| Compound | Symmetry | System | Functional | Density of states within about 0.4 eV of the Fermi level [states/eV per atom] |
|---|---|---|---|---|
| Au4In3Sn3Sb2 | Cm | neutral antimony-on-gold antisite defect (next to 5 In and 3 Sb), 36-atom supercell | r²SCAN | 0.392 |
| Mg2In4Ga | P1 | silicon on the indium site (site 8 of 8), substitution level 1/16 | HSE06 | 0.366 |
| Hf8Ni4AsP3 | Cm | - | OFR2 | 0.621 |
| Sr4BiP2 | I-42d | - | HSE06 | 0.635 |
| Ca3Ag2Al9 | C2/m | neutral vacant calcium site (12-fold site), 28-atom supercell | GGA-PBEsol | 0.291 |
| Zr5Zn2Sn | Fmmm | - | HSE06 | 1.069 |
| Hf2Pt9Zn | P4/mmm | - | GGA-PBEsol | 0.503 |
| Ca2Rh3P | R-3m | neutral Ca vacancy, 24-atom cell | r²SCAN | 0.480 |